Calculated properties

radium lanthanum iridium oxide Ra4LaIr3O12 [C2/m] | DFT (r2SCAN) | formation enthalpy: -2.15 eV atom⁻¹
scandium platinum indium germanide Sc2Pt4InGe [Amm2] | DFT (r2SCAN) | formation enthalpy: -0.98 eV atom⁻¹
Hf2Ir2Au [P4/mbm] | DFT (r2SCAN) | formation enthalpy: -0.81 eV atom⁻¹
La2MgZrO [P4/mmm] | DFT (r2SCAN) | formation enthalpy: -1.21 eV atom⁻¹
Sc-Zr-Zn compound ScZr4Zn [C2/c] | DFT (r2SCAN) | formation enthalpy: -0.03 eV atom⁻¹
rubidium silver copper chloride Rb2AgCuCl6 [I4/mmm] | r2SCAN+rVV10 | formation enthalpy: -1.41 eV atom⁻¹
V12FeSi3 [Pmmm] | DFT (r2SCAN) | formation enthalpy: -0.40 eV atom⁻¹
ZrP [Fm-3m] | DFT (r2SCAN) | formation enthalpy: -1.51 eV atom⁻¹